DFT results

CaLa2Au3 (space group Cmmm) / DFT (r2SCAN) / bulk modulus 62 GPa
Y5Ru2Te2 (space group Cmce) / r2SCAN+rVV10 / states at Fermi level with spin-orbit coupling 0.41 per eV per atom
Li5NIBr (space group Imm2) / DFT (r2SCAN) / electron mass (along b) 0.35 m_e / electron mass (along a) 0.37 m_e / electron mass (along c) 0.39 m_e
PbCu(SO4)(OH)2 (space group P21/m) / r2SCAN+rVV10 / magnetisation 0.095 T
YZrRhCu (space group F-43m) / DFT (r2SCAN) / interband ε2 (0.5 eV) 100 / interband ε2 (0.75 eV) 60 / interband ε2 (1 eV) 29 / interband ε2 (1.25 eV) 15 / interband ε2 (1.5 eV) 11 / interband ε2 (2 eV) 12
C10H8Cl4O6Pb (space group C2/c) / r2SCAN+rVV10 / hole mass (at 3° from the normal to the bc plane) 3.4 m_e / hole mass (at 3° from c) 6.3 m_e / hole mass (along b) 15 m_e
YbPd2Al3 (space group P6/mmm) / DFT (r2SCAN) / electrons per atom (filled shells, Al 3p) 2.2 / band centre from the Fermi level (filled shells, Al 3p) -3.34 eV
C36H30Br2MnO2P2 (space group P1) / r2SCAN+rVV10 / electrons per atom (filled shells, Mn 3d) 5.2 / band centre from the valence band top (filled shells, Mn 3d) -1.43 eV / electrons per atom (filled shells, H 1s) 0.7 / band centre from the valence band top (filled shells, H 1s) -6.13 eV / electrons per atom (filled shells, C 2p) 2.9 / band centre from the valence band top (filled shells, C 2p) -4.97 eV
TiTaO4 (space group Pc) / r2SCAN+U / shear modulus 80.9 GPa / Young's modulus 215 GPa / Poisson ratio 0.33 / density 7.18 g/cm³ / hydrostatic bulk modulus 205 GPa / universal anisotropy index 0.44
SmRe4Si2 (space group P4_2/mnm) / DFT (r2SCAN) / volume 16.2 Å³ per atom
Hf3Mn2In (space group P4/mmm) / DFT (r2SCAN) / colour CIELAB (L*) 78 / colour CIELAB (a*) -2 / colour CIELAB (b*) -1 / colour CIELAB (C*) 2
Ag2ZnF4 (space group Pbam) / hybrid DFT (HSE06) / calculated band gap 2.66 eV
Pt7Zn (space group Fm-3m) / DFT (r2SCAN) / nearest neighbours (Pt–Pt) 2.77 Å / nearest neighbours (Pt–Zn) 2.77 Å
YAu3 (space group P6_3/mmc) / DFT (r2SCAN) / mean Bader charge (Y) 1.89 e / mean Bader charge (Au) -0.63 e
RbNpN2 (space group C2/m) / DFT (r2SCAN) / electrons per atom (filled shells, Rb 4p) 5.9 / band centre from the valence band top (filled shells, Rb 4p) -12.68 eV / electrons per atom (filled shells, Np 6d) 1.8 / band centre from the valence band top (filled shells, Np 6d) -3.50 eV / electrons per atom (filled shells, Np 5f) 3.9 / band centre from the valence band top (filled shells, Np 5f) -1.29 eV
CuAu6Sn (space group P4/mmm) / DFT (r2SCAN) / shear modulus 7.0 GPa / Young's modulus 20.6 GPa / Poisson ratio 0.47 / density 16.1 g/cm³ / hydrostatic bulk modulus 129 GPa / universal anisotropy index 0.38
Sc2CuSi (space group Amm2) / DFT (r2SCAN) / interband ε2 (0.5 eV) 41 / interband ε2 (0.75 eV) 38 / interband ε2 (1 eV) 30 / interband ε2 (1.25 eV) 25 / interband ε2 (1.5 eV) 24 / interband ε2 (2 eV) 18
Ca2PdO3 (space group Immm) / DFT (r2SCAN) / hole mass (along b) 0.60 m_e / hole mass (along a) 4.2 m_e
SrTeO3 (space group Pnma) / DFT (r2SCAN) / distance to the next valence band 0.01 eV
La3YCo (space group C2/m) / DFT (r2SCAN) / reflectance (450 nm) 56 % / reflectance (550 nm) 58 % / reflectance (633 nm) 57 % / reflectance (650 nm) 57 %
Ca2SnVO6 (space group P2_1/c) / r2SCAN+U / magnetisation 0.10 T
Au8Al2Ge (space group C2/m) / DFT (r2SCAN) / elastic constant (C46) -3.2 GPa
Pd5Se4 (space group P21/c) / DFT (r2SCAN) / states at the Fermi level 0.39 per eV per atom
C16H14CdN2O6 (space group C2/c) / r2SCAN+SOC / r2SCAN gap with the coupling 3.00 eV
PdPtGa (space group Pnma) / DFT (r2SCAN) / plasma frequency 4.61 eV / rms Fermi velocity 5.33 ×10⁵ m/s / resistivity times mean free path 13.5 ×10⁻¹⁶ Ω m² / lowest plasma frequency 3.81 eV / highest plasma frequency 5.11 eV / resistivity times mean free path along best axis 11.8 ×10⁻¹⁶ Ω m²
Cs2Rb3ReO6 (space group C2/m) / r2SCAN shifted to the HSE06 gap / refractive index at 589 nm (at 10° from a) 2.01 / refractive index at 589 nm (along b) 2.02 / refractive index at 589 nm (nearly perpendicular to the ab plane) 2.06
BaCuO2 (space group Cmcm) / DFT (r2SCAN) / elastic constant (C11) 160 GPa / elastic constant (C12) 55.4 GPa / elastic constant (C13) 27.1 GPa / elastic constant (C22) 150 GPa / elastic constant (C23) 61.6 GPa / elastic constant (C33) 132 GPa
MgAg4 (space group I4/m) / DFT (r2SCAN) / interband ε2 (3 eV) 4.7 / interband ε2 (5 eV) 3.6
Cu2InVSe4 (space group Ama2) / DFT (r2SCAN) / density 5.09 g/cm³
Sc2Co5SnB2 (space group P4/mbm), 119Sn Mössbauer spectrum / DFT (r2SCAN) / isomer shift against CaSnO3 or SnO2 (Sn) 1.33 mm/s / quadrupole splitting (Sn) -1.01 mm/s / field gradient Vzz (Sn) 12.1 ×10²¹ V/m² / field gradient's asymmetry (Sn) 0.00
CaYIn4 (space group Pmmm) / DFT (r2SCAN) / states at the Fermi level per eV per atom of its element (Ca 3d) 0.43 / states at the Fermi level per eV per atom of its element (Y 4d) 0.78 / states at the Fermi level per eV per atom of its element (In 5s) 0.059 / states at the Fermi level per eV per atom of its element (In 5p) 0.27
Au8Ga2Si (space group C2/m) / DFT (r2SCAN) / mean interband ε2 from 800 to 2500 nm 60